{"formula": "α-cristobalite SiO2 (101) with silanol number αOH = 4.9 nm⁻² (single silanols)", "case": "O atom (in C4H10AlO4; bonded to 2 O) of the adsorbed product of the step O-AlMe(OiPr)* + O3 → O-Al(OiPr)(OOOMe)* (earlier: AlMe2(OiPr) monomer binds at O-H and loses Me as CH4), surface coverage 0.61 nm⁻²", "xc": "r2SCAN on r2SCAN+rVV10 geometries", "remark": "the product may have lower forms", "ground-state Bader charge of O [e]": -0.06}
{"formula": "O-deficient site (V_O) with added F close to the a-Al2O3/a-In3GaZn2O8 interface", "case": "1.3 angstroms inside the In3GaZn2O8 (amorphous) from interface 1", "xc": "r2SCAN", "remark": "one site in one model; a nearby site is lower; a lower state of another sort isn't counted; a lower structure may be missing; not checked against measurements", "energy to release F to an interstitial site 5.9 Å into amorphous In3GaZn2O8, Fermi level at the VBM of amorphous In3GaZn2O8 [eV]": 1.30, "binding energy (positive if bound) relative to interstitial F 5.9 Å into the amorphous In3GaZn2O8, Fermi level at mid-gap of amorphous In3GaZn2O8 [eV]": 1.30, "binding energy versus interstitial F 5.9 Å into amorphous In3GaZn2O8, positive if bound, n-type limit with EF at the a-In3GaZn2O8 CBM [eV]": 1.30}
{"formula": "CuAu-I AlAs2Ga", "case": "point defect N_i, ordered phase of the alloy", "xc": "HSE06", "remark": "a lower state may be missing; this method missed its lab check on levels", "full width at half maximum of the emission band at 300 K for hole capture at charge -1 [eV]": 0.41}
{"formula": "clean Y2O3(111) (bixbyite, space group Ia-3)", "case": "surface Y atom (bonded to 5 O, and to Cl of the adsorbate; 0.8 Å below the adsorbate-free surface's top heavy atom; one of 3 alike) beside reacted MoO2Cl2 (split into ClMoO2 (on O and Y) and Cl (on Y)), surface coverage 0.52 nm⁻²", "xc": "HSE06 ΔSCF on r2SCAN+rVV10 geometries", "remark": "its lab check passed, but had no case like this; other products may be lower; less sure for a transition metal in a compound", "Y 3d5/2 CLS relative to the substrate component [eV]": 0.17}